r2SCAN with spin–orbit coupling predicts that Ca2BiIrO8 (No. 65) (remark: The undoped crystal's own electrons and holes change the coefficient by 10 μV/K or more up to 10¹⁹ per cm³ at 600 K and up to 10²⁰ at 900 K, and the second set's often at heavier doping and lower temperature too. Those values hang on the gap, and on giving electrons and holes the same relaxation time. r2SCAN usually makes a gap too narrow. HSE06 gives these bands a gap of 1.25 eV) has a S_a (undoped, 300 K) of 506 μV/K, a S_a (undoped, 600 K) of 342 μV/K, a S_a (undoped, 900 K) of 254 μV/K, a Seebeck coefficient S_b of the undoped material at 300 K of -455 μV/K, a Seebeck coefficient S_b of the undoped material at 600 K of -184 μV/K and a Seebeck coefficient S_b of the undoped material at 900 K of -78 μV/K. r2SCAN with spin–orbit coupling gives Hg3Se2S (No. 9) (remark: The undoped crystal's own electrons and holes change the coefficient by 10 μV/K or more up to 10¹⁹ per cm³ at 300 K, up to 10²⁰ at 600 K and up to 10²⁰ at 900 K, and the second set's often at heavier doping and lower temperature too. Those values, of which some even have their sign reversed, hang on the gap, and on giving electrons and holes the same relaxation time. r2SCAN can close a real gap. HSE06 gives these bands no gap) a Seebeck coefficient S of the undoped material in its most conductive direction at 300 K of -48 μV/K, a Seebeck coefficient S of the undoped material in its most conductive direction at 600 K of -39 μV/K, a Seebeck coefficient S of the undoped material in its most conductive direction at 900 K of -31 μV/K, a zero-doping Seebeck coefficient at 300 K in the second most conductive principal direction of -54 μV/K, a zero-doping Seebeck coefficient at 600 K in the second most conductive principal direction of -43 μV/K and a zero-doping Seebeck coefficient at 900 K in the second most conductive principal direction of -34 μV/K.